1. NaZr2H3O3 (R3m): r2SCAN+rVV10 magnetization M 0.0 μ_B/atom